DFT results

beryllia (space group P6<sub>3</sub>mc), 1/3[-1-123](11-22) slip, between atomic planes 0.86 Å apart by PBEsol on r²SCAN geometries (remark: not checked against measurements) → unstable stacking fault energy γ<sub>usf</sub> with in-plane relaxation also allowed 2935 mJ/m²
Cu1 Zn1 (space group Pm-3m), 1/2[11-1](112) slip by PBEsol on r²SCAN geometries (remark: not checked against measurements) → unstable stacking-fault energy, relaxed only along the normal 460 mJ/m², generalized stacking fault energy (GSFE) at the end of the slip path, relaxed only normal to the fault plane 130 mJ/m²
CdTe (space group F-43m), slip by 1/2[1-10] on (111), in the shuffle set, under 3% tensile strain along the plane's normal, counting the work against that constant stress by PBEsol on r²SCAN geometries (remark: not checked against measurements) → unstable stacking fault energy γ<sub>usf</sub> with in-plane relaxation also allowed 438 mJ/m²
indium(III) antimonide (space group F-43m), 1/2[1-10](111) slip, in the shuffle set, under 2% tensile biaxial strain in the plane by DFT-r2SCAN (remark: not checked against measurements) → unstable stacking fault energy γ<sub>usf</sub> with in-plane relaxation also allowed 702 mJ/m², u<sub>max</sub>/u<sub>slip</sub> on the γ-line, relaxed both normal to the plane and sideways 0.5